DFT results

| Formula | Symmetry | Method | Remark | Result |
|---|---|---|---|---|
| Mn3Al2Sn | P4/mmm | r²SCAN | the magnetic order is undecided | net magnetic moment μ 0.00 μB/atom |
| Sr3Sn2Se5 | C2/m | r2SCAN+rVV10 | - | theoretical bandgap 1.29 eV |
| BiO(AsO4) | C2/c | r2SCAN+rVV10 | - | formation energy from the elements -1.07 eV/atom |
| AgMg2GaSe4 | Pmn21 | DD-r2SCANH with spin-orbit coupling | - | theoretical bandgap 3.05 eV |
| LiCuBeSnS4 | I-4 | HSE06 | - | theoretical bandgap 2.34 eV |
| Fe2Ga | P6222 | r²SCAN | - | formation energy from the elements -0.09 eV/atom |
| PdPtIn2 | Cmcm | r²SCAN | - | net magnetic moment μ 0.00 μB/atom |
| Ba4W3S7 | Fm-3m | r2SCANh | - | formation energy from the elements -1.53 eV/atom |
| Co3Ge2 | Pnma | r²SCAN | - | formation energy from the elements -0.03 eV/atom |
| Mn5CdSb3 | P4/nmm | r²SCAN | - | compression modulus 63 GPa |
| RbNb4O10 | P21/c | r²SCAN | the magnetic order is undecided | maximum local moment m_max 0.11 μ_B; magnetisation μ0M 0.04 T; Fermi-level spin polarization magnitude 38 %; min(E_non-FM) − EFM 3 meV per magnetic atom |
| Sr3GeN3 | R-3 | G0W0 with spin-orbit coupling | - | theoretical bandgap 0.94 eV |